Calculated properties

Compound; Symmetry; Theory; Mean Bader effective charge QB of Ta [e]; Mean Bader effective charge QB of Pt [e]; Mean Bader effective charge QB of Cu [e]
TaPt₂Cu; Pmmn, No. 59; r2SCAN meta-GGA; 1.75; -0.93; 0.10